DFT results

orthorhombic ZrWAl (Imma)
functional: r2SCAN
electronic density of states at the Fermi level N(E_F): 0.75 per eV per atom

rhombohedral MgPd4Ga2Al (R-3m)
functional: r2SCAN
electron occupation of the 4d subshell per palladium atom: 9.4
occupied Pd 4d band centre relative to E_F: -3.73 eV
electron occupation of the 4s subshell per gallium atom: 1.1
occupied Ga 4s band centre relative to E_F: -7.49 eV
electron occupation of the 4p subshell per gallium atom: 2.4
occupied Ga 4p band centre relative to E_F: -3.80 eV

Cu9Se8 (P1)
functional: r2SCAN
average Bader volume of Cu: 14.0 Å³
average Bader volume of Se: 25.8 Å³

monoclinic ordered YTe0.5Se0.25S0.25 (P2/m)
functional: r2SCAN+rVV10
occupied Se 4p band centre relative to E_F: -5.42 eV
electron occupation of the 3p subshell per sulfur atom: 4.5
occupied S 3p band centre relative to E_F: -5.76 eV

cubic MgNi3B (Pm-3m)
functional: r2SCAN
position of the reflectivity dip: 430 nm
reflectance at the local minimum of the reflection spectrum: 41 %

cubic NiPdCuAl (F-43m)
functional: r2SCAN
V/N: 12 A^3/atom

orthorhombic LuNi2SiH (Cmcm)
functional: r2SCAN
ρλ product along the least favorable axis: 26.5 ×10⁻¹⁶ Ω m²

orthorhombic Ce3NbO4S3 (Pbam)
functional: r2SCAN
DOS effective mass m_d* of the conduction band: 1.3 m_0
conduction band effective density of states N_c at 300 K: 3.9e+19 per cm³
energy separation to the next conduction band of the same spin: 0.00 eV
separation between the spin-up and spin-down conduction band minima: 0.33 eV
m_h: 36 m_0
density of states effective mass of holes: 9.2 m_0